DFT results

[SCAN+rVV10] Pt₂YSc (Amm2) (remark: doubtful: it includes the strain energy of another functional's geometry): ΔEf = -1.41 eV atom⁻¹
[MACE-MPA-0+D3(BJ) (machine-learned potential)] CdMg₂Ba₃O₆ (C2): ΔEf = -2.49 eV atom⁻¹
[RPA@r2SCAN] AgIrSc₂ (P4/mmm): ΔEf = -0.68 eV atom⁻¹
[HSE06] GaIn₃S₄ (Cmcm): ΔEf = -0.59 eV atom⁻¹